Calculations on monoclinic CoLaGeSi (P2₁/m, #11) with DFT (r2SCAN) yield a mean Bader atomic volume of lanthanum of 21.1 Å³, a mean Bader atomic volume of cobalt of 14.4 Å³, a mean Bader atomic volume of germanium of 23.0 Å³ and a mean Bader atomic volume of silicon of 15.5 Å³.
With DFT (r2SCAN), we obtain for orthorhombic RhNiY₆ (Pmc2₁, #26) a mean Bader atomic volume of yttrium of 24.0 Å³, a mean Bader atomic volume of nickel of 33.9 Å³ and a mean Bader atomic volume of rhodium of 38.0 Å³.
With DFT (r2SCAN), we obtain for trigonal Cr₆C₂N (P-31m, #162) a mean Bader atomic volume of chromium of 10.5 Å³, a mean Bader atomic volume of carbon of 9.9 Å³ and a mean Bader atomic volume of nitrogen of 9.5 Å³.
Calculations on orthorhombic Sn₃Ba₂Sb (Fmmm, #69) with DFT (r2SCAN) yield a mean Bader atomic volume of barium of 30.9 Å³, a mean Bader atomic volume of tin of 39.0 Å³ and a mean Bader atomic volume of antimony of 41.8 Å³.
Calculations on tetragonal In₅CoZr (P4/mmm, #123) with DFT (r2SCAN) yield a mean Bader atomic volume of zirconium of 17.3 Å³, a mean Bader atomic volume of cobalt of 15.1 Å³ and a mean Bader atomic volume of indium of 22.6 Å³.
Calculations on trigonal Cd₂CaTl₃F₉ (P-3m1, #164) with DFT (r2SCAN) yield a mean Bader atomic volume of thallium of 28.9 Å³, a mean Bader atomic volume of calcium of 11.1 Å³, a mean Bader atomic volume of cadmium of 13.5 Å³ and a mean Bader atomic volume of fluorine of 15.0 Å³.
Calculations on BaCo6As4 (I4/mmm) with DFT (r2SCAN) yield a mean Bader atomic volume of barium of 25.0 Å³, a mean Bader atomic volume of cobalt of 12.0 Å³ and a mean Bader atomic volume of arsenic of 18.5 Å³.
Calculations on monoclinic TlGeAsO₄ (P2₁/m, #11) with r²SCAN+rVV10 yield a mean Bader atomic volume of thallium of 31.4 Å³, a mean Bader atomic volume of germanium of 8.0 Å³, a mean Bader atomic volume of arsenic of 16.6 Å³ and a mean Bader atomic volume of oxygen of 16.2 Å³.
With DFT (r2SCAN), we obtain for monoclinic LiNa₄IO₆ (C2/m, #12) a mean Bader atomic volume of sodium of 7.9 Å³, a mean Bader atomic volume of lithium of 3.5 Å³, a mean Bader atomic volume of iodine of 8.6 Å³ and a mean Bader atomic volume of oxygen of 16.0 Å³.
Calculations on rhombohedral Nb₆GdKCl₁₈ (R3, #146) with r²SCAN+rVV10 yield a mean Bader atomic volume of potassium of 22.3 Å³, a mean Bader atomic volume of gadolinium of 16.3 Å³, a mean Bader atomic volume of niobium of 13.7 Å³ and a mean Bader atomic volume of chlorine of 27.3 Å³.
Calculations on SmMnO3 (Pnma) with r²SCAN+U yield a mean Bader atomic volume of samarium of 14.7 Å³, a mean Bader atomic volume of manganese of 7.7 Å³ and a mean Bader atomic volume of oxygen of 12.2 Å³.
With DFT (r2SCAN), we obtain for monoclinic Al₂In₅Ti₄ (P2/m, #10) a mean Bader atomic volume of titanium of 13.2 Å³, a mean Bader atomic volume of indium of 24.3 Å³ and a mean Bader atomic volume of aluminum of 18.0 Å³.